First-principles data

neutral Mn atom interacting with a second neutral Mn atom in vacuum, lowest electronic state found, spin-unrestricted
functional: scalar-relativistic r²SCAN
spin-squared expectation value ⟨S²⟩ at 0.2 Å: 0.50
spin-squared expectation value ⟨S²⟩ at 0.25 Å: 0.54
spin-squared expectation value ⟨S²⟩ at 0.3 Å: 0.35
spin-squared expectation value ⟨S²⟩ at 0.35 Å: 0.00
spin-squared expectation value ⟨S²⟩ at 0.4 Å: 0.00
spin-squared expectation value ⟨S²⟩ at 0.45 Å: 2.02

WSi2 [I4/mmm], randomly distributed N interstitials, 3.2 per 100 lattice sites
functional: PBEsol
closest N···N contact: 2.61 Å
d_min(N–W): 1.99 Å
d_min(N–Si): 1.75 Å
closest W···W contact: 2.89 Å
d_min(W–Si): 2.42 Å
closest Si···Si contact: 2.46 Å

gas-phase reaction MoO2Cl2(AsH3) → MoO2Cl2 + AsH3
functional: CCSD(T)//PBE0-D3(BJ)
BDE_298: 10.5 kJ mol⁻¹

tetragonal (P42/nmc) HfO2 with Ce on 12.5% of the cation sites, stress-free, one quasi-random Hf28Ce4O64 cell
functional: PBEsol
remark: the same calculation in r2SCAN+rVV10 missed its lab check; the tetragonal cell is distorted, and is tetragonal only on average
energy above the polar orthorhombic phase (Pca2_1): 35.0 meV per formula unit

monoclinic ZrO2 (P21/c), clamped to the polar phase's (111) plane at +2% biaxial strain, in its own lowest orientation
functional: r²SCAN+rVV10
mean Bader net atomic charge on zirconium: 2.68 e
mean Bader net atomic charge on oxygen: -1.34 e

C4H7NO4 in aqueous solution, singlet, closed by a hydrogen bond from an acidic OH to another of its oxygens, protonated at amine N and carboxyl O; ligand, in any protonation state: L-aspartate
functional: B3LYP-D4/C-PCM with 12 explicit outer waters
average number of solute–outer water hydrogen bonds with the solute as donor: 2.7
average number of solute–outer water hydrogen bonds with the solute as acceptor: 4.3

perovskite-phase KNbO3, (001) film at -2% biaxial strain, space group P4mm, pseudocubic axes a ≤ b
functional: r²SCAN+rVV10
remark: not checked against measurements
site-averaged Nb polar displacement δa: 0.000 Å
mean Nb polar displacement along the b axis: 0.000 Å
polar displacement parallel to c averaged over niobium sites: 0.207 Å

baddeleyite-type HfO2, Sr on the Hf site, net spin 1 μB at charge -1 and 0 μB at charge -2
functional: DD-r²SCAN
remark: one charge is never the lowest (negative U); the host also self-traps holes; from an extrapolated curve; such barriers missed their lab check, and real ones can be far lower
classical thermal barrier for hole capture from the 1D configuration-coordinate model, starting charge state -2: 0.01 eV
hole capture barrier from Marcus theory (initial charge state -2): 0.00 eV